Q: What does optB88-vdW give for a neutral Ru interstitial in La2Ru2GeSi [P4mm] (24-atom cell, from the pure elements) (remark: doubtful: it includes the strain energy of another functional's geometry)?
A: The formation enthalpy is 1.6 eV.